Calculated properties

Q: What does r2SCAN+rVV10 give for triclinic C8H14Cl4CuN4S2 (space group P-1, #2)?
A: The electron mass (along a) is 3.1 m_e and the electron mass (at 5° from [01−1]) is 47 m_e.

Q: What does r2SCAN meta-GGA give for La4NiAg3 (space group Pmm2)?
A: The net moment is 0.04 μB per atom.

Q: What does r2SCAN+rVV10 give for tetragonal AgCd2GaTe4 (space group I-42m, #121)?
A: The electrons per atom (filled shells, Ga 4p) is 1.9, the electrons per atom (filled shells, Te 5s) is 1.8, the band centre from the valence band top (filled shells, Te 5s) is -11.12 eV, the electrons per atom (filled shells, Te 5p) is 4.7 and the band centre from the valence band top (filled shells, Te 5p) is -2.40 eV.

Q: What does r2SCAN+rVV10 give for KAlSb4 (space group Pnma)?
A: The band centre from the valence band top (filled shells, Sb 5p) is -2.53 eV.

Task: estimate the r2SCAN+rVV10 result for orthorhombic Er4O3Br4 (space group Pmm2, #25) (remark: 4f levels left out).
Answer: energy above hull 0.0 meV/atom and density 7.46 g/cm³

Q: What does HSE06 hybrid DFT give for trigonal Sr3Pd4Sn2As2 (space group P-3m1, #164)?
A: The calculated band gap is 0.00 eV.

Task: estimate the r2SCAN meta-GGA result for TiRhZnIn (space group F-43m).
Answer: permittivity at 633 nm (ε1) 2.4 and permittivity at 633 nm (ε2) 21

Task: estimate the r2SCAN meta-GGA result for monoclinic Rb2Hf6O13 (space group C2/m, #12).
Answer: electrons per atom (filled shells, Rb 4p) 6.0, band centre from the valence band top (filled shells, Rb 4p) -8.54 eV, electrons per atom (filled shells, Hf 5d) 1.7, band centre from the valence band top (filled shells, Hf 5d) -2.75 eV, electrons per atom (filled shells, O 2p) 5.0 and band centre from the valence band top (filled shells, O 2p) -1.85 eV